First-principles data

With DFT (PBEsol), we obtain for TaNi2Mo8 in C2/m a density of states N(E) averaged over approximately EF ± 0.4 eV of 0.977 states/eV per atom, a Voigt–Reuss–Hill shear modulus of 81.07 GPa, an E_VRH of 219.9 GPa, a Poisson's ratio (Voigt–Reuss–Hill average) of 0.356, a longitudinal acoustic velocity (polycrystalline average) of 5.761 km/s and an aggregate shear-wave velocity VS of 2.722 km/s.